Compound & Space group & Functional & Remark & Result & lab value \\
\hline
BaO2 & P63/mmc & HSE & - & calculated least direct gap 4.60 eV & - \\
NiTiO2F2 & I41md & r2SCAN+U & - & formation energy -2.8 eV per atom & - \\
ScNbTc4 & F-43m & r²SCAN & - & shear modulus 38 GPa; Young's modulus 108 GPa & - \\
Lu2ReC2 & Pnma & r²SCAN & - & formation energy -0.6 eV per atom & - \\
UHf2ZrN4 & P-3m1 & r²SCAN & - & magnetic moment 0.3 μB per atom & - \\
CdTe & Pm-3n & r2SCAN+rVV10 & - & density 4.60 g/cm³; cohesive energy 2.28 eV/atom & CdTe (F-43m): cohesive energy = 96 kcal/mol, or 2.08 eV per atom (four-coordinate structure); CdTe (zincblende, F-43m): density = 5.8 g/cm³ (300 K) \\
InHfTaO6 & P-1 & GGA-PBE & - & magnetic moment 0.0 μB per atom & - \\
CeCu3Ir4O12 & Im-3 & r2SCAN+U & the magnetic order is undecided & largest atomic moment 0.77 μB; magnetisation 0.00 T; size of the spin polarisation at Fermi level 0.0 %; lead of parallel spins over the best other order -2 meV per magnetic atom & - \\